First-principles data

We ran HSE06 on r²SCAN geometries on a Ga atom (bonded to 4 O at 1.83 to 1.91 Å) in amorphous GaZnO_x (Ga/Zn = 5/1) (defect-free, quenched sample 6) (remark: such values missed their lab check; a learned potential made the glass) and found that its gallium-71 quadrupolar coupling C_Q is -19.5 MHz.